First-principles data

When an adatom of C on free-standing monolayer 2H-WS2 is calculated with dielectric-dependent range-separated hybrid r2SCAN, the favoured charge state q for EF in the middle of the gap is 0.00 e, the highest stable charge state is 1 e and the lowest stable charge state is -1 e.
We ran dielectric-dependent range-separated hybrid r2SCAN on Pt_W point defect in suspended monolayer 2H-WSe2 (remark: a charge is only barely stable) and found that its favoured charge state q for EF in the middle of the gap is 0.00 e, its highest stable charge state is 1 e and its lowest stable charge state is -2 e.
When an adatom of Li on free-standing monolayer 2H-MoTe2 is calculated with rev-vdW-DF2, the favoured charge state q for EF in the middle of the gap is 1 e.
When F-for-N substitution in a suspended h-BN monolayer is calculated with dielectric-dependent range-separated hybrid r2SCAN, the favoured charge state q for EF in the middle of the gap is 0.00 e, the highest stable charge state is 2 e and the lowest stable charge state is -1 e.
When interstitial titanium within the layer of free-standing single-layer 2H-MoS2 is calculated with DFT-HSE06, the favoured charge state q for EF in the middle of the gap is 0.00 e, the highest stable charge state is 1 e and the lowest stable charge state is -1 e.